Computed values

When Sr3Fe2O5 (Immm) is calculated with SevenNet-l3i5 (machine-learned potential), the lowest optical phonon at the zone centre (negative if imaginary) is 63.35 cm⁻¹.

We ran DFT-PBEsol on KNa2BiBr6 (R3) (+0.8% biaxial strain in the (0001) plane) and found that its lowest optical phonon at the zone centre (negative if imaginary) is 40.82 cm⁻¹.

We ran GAM on Cd2Sn2AsSb3 (C2) (+3% uniaxial strain along [100]) and found that its lowest optical phonon at the zone centre (negative if imaginary) is 38.96 cm⁻¹.

When rhombohedral Ag2CdSnBr6 (R3) (on the lattice of Na2CdSnBr6) is calculated with DFT-PBEsol, the lowest optical phonon at the zone centre (negative if imaginary) is 30.18 cm⁻¹, the mean electronic relative permittivity is 5.563 and the long-wavelength refractive index (mean over directions) is 2.359.

We ran MACE-MPA-0 (machine-learned potential) on 211 MAX phase V2AlC (-1% biaxial strain in the (11-20) plane) and found that its lowest optical phonon at the zone centre (negative if imaginary) is 107.0 cm⁻¹.

We ran DFT-r2SCAN on MnInAl2 (I4/mmm) (remark: doubtful) and found that its lowest optical phonon at the zone centre (negative if imaginary) is 104.8 cm⁻¹.

When tetragonal KHCl2 (I4/mcm) (on the lattice of KHBr2) is calculated with DFT-r2SCAN, the lowest optical phonon at the zone centre (negative if imaginary) is 40.95 cm⁻¹, the mean electronic relative permittivity is 2.248, the long-wavelength refractive index (mean over directions) is 1.499 and the birefringence (extraordinary less ordinary index) is -0.113.

When orthorhombic ZrPtPdZn (Imm2) is calculated with PET-OMat-S (machine-learned potential), the lowest optical phonon at the zone centre (negative if imaginary) is 71.27 cm⁻¹.

When tetragonal La2Sc2Ge2N (I4/mmm) is calculated with PET-MAD-S 1.6 (machine-learned potential), the lowest optical phonon at the zone centre (negative if imaginary) is 82.30 cm⁻¹.

When orthorhombic Al5N2P2As (Imm2) is calculated with DFT-r2SCAN, the lowest optical phonon at the zone centre (negative if imaginary) is 96.14 cm⁻¹, the mean electronic relative permittivity is 7.104 and the long-wavelength refractive index (mean over directions) is 2.665.

We ran DFT-r2SCAN on tetragonal In3GaAs4 (P-4m2) (+0.75% biaxial strain in the (110) plane) and found that its lowest optical phonon at the zone centre (negative if imaginary) is 49.24 cm⁻¹.

We ran SevenNet-l3i5 (machine-learned potential) on trigonal ZnHgTe2 (P3m1) (-3% biaxial strain in the (11-20) plane) and found that its lowest optical phonon at the zone centre (negative if imaginary) is 15.10 cm⁻¹.